DFT results

According to LDA on PBEsol geometries, In randomly substituted for Si in TiSi2 (Fddd) (18% of Si sites, equivalent to 11.9 per 100 total lattice sites) has a DOS at EF of 0.52 states/(eV atom). At the DFT-PBEsol level, vacancies created by randomly removing Al atoms in RuAl (Pm-3m) (12% Al-site defects, equivalent to 6.1 in every 100 lattice sites, spins initialized ferromagnetically) (remark: relaxed without spin) shows a DOS at EF of 0.87 states/(eV atom). At the DFT-PBEsol level, randomly placed Ge atoms on Al sites in Al3Sc (Pm-3m) (2.9 per 100 lattice sites, or 4% of the Al sites) shows a DOS at EF of 0.36 states/(eV atom). At the DFT-PBEsol level, Re randomly substituted for Cu in CuAl2 (I4/mcm) (36% of Cu sites, equivalent to 11.9 per 100 total lattice sites) (remark: not fully relaxed) shows a DOS at EF of 0.41 states/(eV atom).